Computed values

FePt2Zn (P4/mmm)
functional: r2SCAN
aggregate compressional wave velocity V_P: 4.550 km s⁻¹
v_t (polycrystal): 2.317 km s⁻¹
Debye temperature from elastic constants: 320.4 K

CaLaNi4Ge2 (P-6m2), (11-20) surface, 6.1 Å film
functional: r2SCAN
remark: doubtful
D(E) averaged from about 0.2 eV below to about 0.2 eV above E_F: 0.612 states/eV per atom

HfTi3Co2Au2 (Cm)
functional: PBEsol
D(E) averaged from about 0.4 eV below to about 0.4 eV above E_F: 0.871 states/eV per atom
energy of mixing ΔE_mix (reference states: Hf2CoAu and Ti2CoAu, both in space group P21/m): 19.16 meV/atom

In4Al2NP5 (Pm), neutral Al-on-P antisite (site 1 of 5), 24-atom cell, from the pure elements
functional: r2SCAN
remark: doubtful
E_form: 3.69 eV